First-principles data

compound	space group	theory	net magnetization [μ_B/atom]	experimental value
Ga2CuAsTe2	Cmc21	r2SCAN+rVV10	0.00	-
Zn2HgMg2Se5	I-4m2	HSE	0.00	-
ZrSrO3	Cmcm	HSE	0.00	-
BiPS4	Ibca	r2SCAN+rVV10	0.00	-
Li3Pb	Fm-3m	r²SCAN	0.00	-
InAsTe3	P21/m	HSE	0.00	-
GaFeMn4	C2/m	r²SCAN	0.00	-
Tl3O4	Fd-3m	r²SCAN	0.00	-
TcV8	I4/mmm	r²SCAN	0.00	-
orthorhombic IrSi	-	GGA-PBEsol	0.00	-
SrAl2SiO3N2	P212121	r2SCANh	0.00	-
RbTlO2	R-3m	r²SCAN	0.00	-
Ti6AlSi	P-6m2	r²SCAN	0.00	-
Sn2Ba	P63/mmc	r²SCAN	0.00	-
Ag2P3	C2/m	r²SCAN	0.00	-
SnRh3Mg3	R3m	r²SCAN	0.00	-
CdFe2As2O10H2	P21/c	r2SCAN+U	0.00	-
Sn4TcTi	I422	r²SCAN	0.00	-
Nb2Ca3O8	R-3m	r²SCAN	0.00	-
Ta2Cr	I4/mmm	r2SCAN+rVV10	0.14	-
Fe3Si	Pm-3m	r²SCAN	1.89	Fe3Si (D0_3, Fm-3m): saturation moment per atom = 1.15 μB (polycrystal, 300 K, MPMS magnetometry)
α-KNO3	Pnma	r2SCANh	0.00	-
Fe8CoZn3O16	P-4m2	r2SCAN+U	0.00	-
Tl2SeS	Fmmm	rev-vdW-DF2	0.00	-